First-principles data

When Fe2Pd8Au in Immm is calculated with r²SCAN, the average Bader volume per Fe atom is 10.4 Å^3, the average Bader volume per Pd atom is 16.2 Å^3 and the average Bader volume per Au atom is 17.2 Å^3.